First-principles data

Q: What does HSE06-D3(BJ)//r²SCAN+rVV10 give for the etch step (*O)3Si(OH) + H2O(g) → (*O)2Si(OH)2 + *OH (H2O breaking the Si-O back bond, with a neighbouring group of the surface as the proton's relay) on α-cristobalite SiO2(101) at 4.9 NH2/nm² (computational cell spanning 1.63 nm² in the surface plane) (remark: the surface is metastable, as it has a lower form)?
A: The calculated band gap of the thin slab before the reaction step, including surface states is 6.19 eV, the pre-reaction highest occupied energy level of the slab with respect to vacuum is -6.90 eV, the slab LUMO energy vs. vacuum before the reaction step is -0.71 eV and the calculated thin-slab energy gap with the products still on the surface, taking surface states into account is 6.01 eV.